First-principles data

Crystal & Space group & Case & Theory & Remark & Result & observed \\
\hline
NaLi$_{3}$C$_{2}$O$_{6}$ & C2/m & - & GGA-PBEsol & doubtful: the cell and its end members may not have kept one structure & formation energy referenced to the C2/m phases of Na$_{2}$CO$_{3}$ and Li$_{2}$CO$_{3}$ 36.70 meV atom⁻¹ & - \\
CsCl-type ScRu & - & - & r²SCAN & - & density of states within about 0.2 eV of the Fermi energy 0.781 states/eV per atom; average band velocity magnitude at E$_{F}$ 5.975 10⁵ m/s & - \\
BaPbSO6 & F-43m & neutral Ba vacancy, 36-atom cell, from the pure elements & GGA-PBE & - & defect formation enthalpy ΔH$_{f}$ 6.59 eV & - \\
GaAlNAs & P3m1 & neutral $\mathrm{v_{As}}$ (next to 3 Al and 1 Ga), 32-atom simulation cell & GGA-PBE & - & mean outward displacement of first-shell atoms from the defect site -0.191 Å; largest displacement of a host atom 0.452 Å & - \\
AlB$_{3}$N$_{4}$ & Amm2 & - & GGA-PBEsol & - & cell length a 2.685 Å; b lattice parameter 5.416 Å; length of lattice vector c 7.727 Å & - \\
La-Cu compound LaCu$_{2}$ & P6/mmm & (10$\bar{1}$1) face, 7.9 Å thick & AM05 & doubtful: it includes the strain energy of another functional's geometry & E$_{surf}$ 1.21 J/m2 & - \\
In2GaAs3 & I-4m2 & (100) surface, 4.2 Å film & GGA-PBEsol & - & VBM depth below vacuum 5.08 eV & - \\
indium phosphide (InP) & - & (110) face, 12.6 Å thick & WC & - & theoretical electronic band gap 0.92 eV & bulk InP (F-43m): band gap = 1.34 eV (298 K) \\
BiSbSe$_{3}$ & R3m & sheet, 1 monolayer & HSE & doubtful & CBM depth below vacuum 4.88 eV & - \\
SnGe & F-43m & (110) surface, 4.3 Å film, hydrogen-capped & GGA-PBE & - & VBM depth below vacuum 4.90 eV & - \\
sodium lithium gallium telluride (NaLiGa$_{2}$Te$_{4}$) & I$\bar{4}$ & - & PET-MAD-S 1.6 (machine-learned potential) & - & heat of formation -0.74 eV/atom & - \\
Ta$_{2}$SiGe & Pmm2 & neutral $\mathrm{v_{Ta}}$ (next to 4 Ge, 2 Si and 6 Ta), 32-atom supercell, referenced to the pure elements & GGA-PBEsol & - & defect formation enthalpy ΔH$_{f}$ 2.33 eV & - \\
Ag-In-Ga-Bi compound Ag$_{9}$InGaBi & P3 & neutral $\mathrm{Ag_{i}}$, 36-atom simulation cell & GGA-PBE & - & density of states within about 0.4 eV of the Fermi energy 0.293 states/eV per atom & - \\
tetragonal AgInS$_{2}$ & - & (110) face, 6.3 Å thick & r²SCAN & - & VBM depth below vacuum 6.09 eV & - \\
Ga$_{2}$AlAsSb$_{2}$ & Cmc2$_{1}$ & $\mathrm{Te_{Sb}}$ (next to 2 Al and 2 Ga), Te doping level: 25% & GGA-PBEsol & - & cell length a 4.268 Å; b lattice parameter 22.22 Å; length of lattice vector c 6.862 Å; doped-site bond distance d$_{avg}$, averaged over the 4 nearest neighbours 2.739 Å; relative variation of the volume per atom 1.354 % & - \\
gallium aluminum phosphide (GaAl$_{4}$P$_{5}$) & Imm2 & neutral $\mathrm{P_{Al}}$ (site 2 of 2), 30-atom supercell, referenced to the pure elements & PET-OMat-S (machine-learned potential) & - & defect formation enthalpy ΔH$_{f}$ 2.89 eV & - \\